Calculated properties

When the reaction Ru(acac)3 → Ru(acac)2* + acac* (Ru(acac)3 = tris(acetylacetonato)ruthenium) at a full inhibitor layer of butanethiol (bound by BuSH → C4H9S* + ½ H2; 5.7 per nm²), less one molecule per cell, on clean Ru(0001) (cell footprint 1.57 nm²) is calculated with r²SCAN+rVV10 (remark: not checked against measurements; a structure isn't fully relaxed; a surface atom is drawn up, over an unknown barrier; from a constrained structure, not a true saddle), the E_TS relative to the separated reactants is 5.55 eV, the ΔE‡ (from the adsorbed state) is 6.46 eV and the transition-state energy difference between the inhibited and uninhibited surfaces (inhibited − uninhibited, each at its best site) is 9.55 eV.
When the reaction WF6 → WF5* + F* at a full inhibitor layer of bis(dimethylamino)dimethylsilane (bound by SiMe2(NMe2)2 → SiC4H12N* + C2H6N*; 1.3 per nm²), less one molecule per cell, on clean W(110) (cell footprint 1.48 nm²) is calculated with optB88-vdW//r²SCAN+rVV10 (remark: not checked against measurements), the E_TS relative to the separated reactants is -2.08 eV, the ΔE‡ (from the adsorbed state) is 0.40 eV and the transition-state energy difference between the inhibited and uninhibited surfaces (inhibited − uninhibited, each at its best site) is -0.43 eV.
We ran r²SCAN+rVV10 on the reaction [C4H9S]* + ZrCl4 → Cl* + [C4H9S]ZrCl3 at a full inhibitor layer of butanethiol (bound by BuSH + OH* → C4H9S* + H2O; 3.3 per nm²), less one molecule per cell, on amorphous HfO₂ surface bearing 6.7 OH groups per nm² (cell footprint 1.19 nm²) (remark: not checked against measurements; from a constrained structure, not a true saddle; one patch of a glass that a learned potential made) and found that its E_TS relative to the separated reactants is -1.21 eV and its ΔE‡ (from the adsorbed state) is 0.49 eV.
When the reaction Ru(tmm)(CO)3 → Ru(tmm)(CO)2* + CO* (Ru(tmm)(CO)3 = tricarbonyl(trimethylenemethane)ruthenium) at a full inhibitor layer of 1,3-dimethylimidazol-2-ylidene (bound by IMe → C5H7N2* + ½ H2; 3.4 per nm²) on pristine (100) surface of TiN (cell footprint 1.78 nm²) is calculated with optB88-vdW//r²SCAN+rVV10 (remark: not checked against measurements; an unconfirmed saddle; its electronic state is in doubt), the E_TS relative to the separated reactants is 0.26 eV, the ΔE‡ (from the adsorbed state) is 1.13 eV and the transition-state energy difference between the inhibited and uninhibited surfaces (inhibited − uninhibited, each at its best site) is 0.83 eV.
When the reaction O-H* + Ru(tmm)(CO)3 → O-Ru(CO)3(tmm·H)* (Ru(tmm)(CO)3 = tricarbonyl(trimethylenemethane)ruthenium) at a full inhibitor layer of 1,3-diisopropylimidazol-2-ylidene (bound by IiPr + H* → C9H17N2*; 0.7 per nm²) on methylated a-SiO₂ representing SiOCH, with surface densities of 2.8 nm⁻² for Si-CH₃ and 1.4 nm⁻² for OH (cell footprint 1.45 nm²) is calculated with r²SCAN+rVV10 (remark: not checked against measurements; one patch of a glass that a learned potential made; the slab may have a lower form), the E_TS relative to the separated reactants is 2.08 eV, the ΔE‡ (from the adsorbed state) is 2.64 eV, the transition-state energy difference between the inhibited and uninhibited surfaces (inhibited − uninhibited, each at its best site) is 1.63 eV and the energy change of reaction from isolated reactants to adsorbed products is 1.05 eV.
When the reaction HfCp2Me2 → Hf(C5H5)2Me* + Me* (HfCp2Me2 = bis(cyclopentadienyl)dimethylhafnium) at a full inhibitor layer of 3-hexyne (bound by hexyne → C6H9* + ½ H2; 2.7 per nm²) on bare Cu(111) (1.48 nm² cell) is calculated with optB88-vdW//r²SCAN+rVV10 (remark: not checked against measurements; from a constrained structure, not a true saddle; the inhibitors move aside, over an unknown barrier), the E_TS relative to the separated reactants is 0.87 eV, the ΔE‡ (from the adsorbed state) is 1.61 eV and the transition-state energy difference between the inhibited and uninhibited surfaces (inhibited − uninhibited, each at its best site) is 0.96 eV.